DFT results

ordered In₀.₈₇₅Ga₀.₁₂₅P (F4̄3m) by derived from AMSET without the carriers' screening of phonons (r²SCAN's bands fitted to HSE06's, with spin-orbit coupling), and from the phonons' Boltzmann equation (r²SCAN+rVV10) => dimensionless figure of merit at 300 K, optimised over hole concentration, using the computed phonon thermal conductivity 0.01
MgCd3Sb8 (C222), temperature: 300 by derived from AMSET without the carriers' screening of phonons (r²SCAN's bands fitted to HSE06's, with spin-orbit coupling), and from the phonons' Boltzmann equation (r²SCAN+rVV10) => dimensionless figure of merit at 300 K, optimised over hole concentration, using the computed phonon thermal conductivity 0.32
Cu₂CdP₈ (P1) by derived from AMSET without the carriers' screening of phonons (r²SCAN's bands fitted to HSE06's, with spin-orbit coupling), and from the phonons' Boltzmann equation (r²SCAN+rVV10) => dimensionless figure of merit at 300 K, optimised over hole concentration, using the computed phonon thermal conductivity 0.16
Ag2CdP8 (P21/c), temperature: 300 by derived from AMSET without the carriers' screening of phonons (r²SCAN's bands fitted to HSE06's, with spin-orbit coupling), and from the phonons' Boltzmann equation (r²SCAN+rVV10) => dimensionless figure of merit at 300 K, optimised over hole concentration, using the computed phonon thermal conductivity 0.16
Ag₂MgGeTe₄ (I4̄2m), temperature: 300 by derived from AMSET without the carriers' screening of phonons (r²SCAN's bands fitted to HSE06's, with spin-orbit coupling), and from the phonons' Boltzmann equation (r²SCAN+rVV10) => dimensionless figure of merit at 300 K, optimised over hole concentration, using the computed phonon thermal conductivity 0.25
CdAsP (Pna2₁), temperature: 300 by derived from AMSET without the carriers' screening of phonons (r²SCAN's bands fitted to HSE06's, with spin-orbit coupling), and from the phonons' Boltzmann equation (r²SCAN+rVV10) => dimensionless figure of merit at 300 K, optimised over hole concentration, using the computed phonon thermal conductivity 0.12